First-principles data

crystal & space group & method & result \\
\hline
Ca$_{4}$AlSi$_{3}$ & P$\bar{1}$ & r2SCAN & formation energy -0.55 eV atom⁻¹ \\
CaNiO₇P₂ & P2₁/c, #14 & r2SCAN+U & theoretical density 3.46 g cm⁻³; decomposition energy (negative if stable) 6 meV atom⁻¹ \\